Calculated properties

UBC (uranium borocarbide) (Pnma), compare: structure by LDA against the same structure => energy in LDA above the lower structure in its try's report 20 meV per atom
SnLi₂Na₂O₄ (Cmcm) by DFT (r2SCAN) => formation energy -1.83 eV/atom
Y₂NaRbO₄ (P2/m) by DFT (r2SCAN) => volume 15.9 Å³/atom
SO3I3Cl (P21) by HSE06+D3 => volume 27.2 Å³/atom
ordered Mg₀.₇₅Cd₀.₂₅S (Pmn2₁), compare: mixture by PBE against the same mixture => energy in PBE above the mixture of its competing phases 5 meV per atom
Be₂FeTiGe (I4/mmm), spin polarization neglected by DFT (r2SCAN) => formation energy -0.14 eV/atom
Y2Rh3PtSi4 (Ibam) by DFT (r2SCAN) => spin polarisation of the current, negative for the minority spin 0.0 %
CaIrPb (Pnma) by DFT (r2SCAN) => shear modulus 26 GPa, Young's modulus 71 GPa
KMn2O4 (C2/m) by DFT-PBE => density 3.76 g/cm³, energy above competing phases 28 meV/atom, cohesive energy 4.75 eV/atom, states at Fermi level 0.49 per eV per atom
Cu₃TlSe₂ (P3̄m1) by DFT (r2SCAN) => net magnetic moment 0.00 μB/atom
CsFeS₂O₈ (P3̄m1) by r2SCAN+U => volume 16.4 Å³/atom
ordered Cs₀.₂Rb₀.₈F (C2/m), compare: mixture by DFT-PBE => volume in PBE 27.13 Å³ per atom, formation energy in PBE -2.611 eV per atom
SrRu2Ge2 (P4/nmm) by DFT (r2SCAN) => density 7.68 g/cm³, cohesive energy 4.83 eV/atom, states at Fermi level 0.55 per eV per atom
KTeF₅ (potassium pentafluorotellurate) (I4mm) by PBE0 => net magnetic moment 0.00 μB/atom
Ni₉Se₆S₂ (Fm3̄m) by DFT-PBE => volume 16.6 Å³/atom
Hg7Ga11Ge7P25 (P1) by DFT (r2SCAN) => energy above competing phases 17 meV/atom, cohesive energy 3.15 eV/atom